First-principles data

At the SevenNet-l3i5 (machine-learned potential) level, the monoclinic FSeZn(100) surface [No. 5] (13.6 Å film) shows an E_surf of 0.24 J m⁻².

According to hybrid DFT (HSE06), the tetragonal MoO4Ta(110) surface [No. 109] (4.9 Å film) (remark: doubtful: it includes the strain energy of another functional's geometry) has an E_surf of 1.44 J m⁻².

According to DFT (r2SCAN), the (010) surface of MnP-type WP [Pnma] (8.1 Å film) has a mean distance to the closest neighbouring atom of 2.375 angstrom, a z_max − z_min of the slab's atomic positions of 6.662 angstrom and a shortest nearest-neighbor distance of 2.313 angstrom.

According to DFT (LDA), Mg substituting for Zn in TiAu3Zn2 [P4/mmm] (1 in 8) (remark: doubtful: it includes the strain energy of another functional's geometry) has a ΔE_sub of -0.74 eV.

According to hybrid DFT (HSE06), a Ni atom occupying a Pt lattice site (site 1 of 4) in tetragonal Mg2Pt9Zr [No. 123] (1 in 18) has a ΔE_sub of 0.87 eV.

At the OFR2 level, RuRhAl2 [Fm-3m] (remark: doubtful) shows a DOS within ~0.4 eV of EF of 0.399 states/eV per atom.

According to DFT (r2SCAN), the orthorhombic Ge3Rh5(100) surface [No. 55] (8.1 Å film) has an E_surf of 1.64 J m⁻².

At the HISS+SOC level, the monoclinic MgPb4Se5(100) surface [No. 12] (6.1 Å film) shows a calculated E_gap of 1.33 eV.

According to DFT (PBEsol), tetragonal CoFe4NiPd2 [No. 99] has a cell parameter a of 2.639 angstrom, a lattice parameter c of 13.85 angstrom, a ρ_calc of 9.534 g/cm³, a mean distance to the closest neighbouring atom of 2.515 angstrom and a shortest nearest-neighbor distance of 2.400 angstrom.

According to DFT (PBEsol), the monoclinic C5Nb4V(110) surface [No. 12] (5.9 Å film) has a workfunction of 3.75 eV.

At the r²SCAN+D3(BJ) level, an As atom occupying a Te lattice site (site 1 of 4) in triclinic HfSe2Te4Zr2 [No. 1] (1 in 16) shows a cell parameter a of 3.901 angstrom, a unit-cell parameter b of 6.576 angstrom, a lattice parameter c of 10.30 angstrom, a mean dopant-site bond length (CN = 3) of 2.614 angstrom and a relative change in volume per atom of -1.562 %.

At the HISS level, the tetragonal Fe2Ni2PdPt(110) surface [No. 123] (11.1 Å film) (remark: doubtful) shows a spin polarisation near the Fermi level of 14.68 %.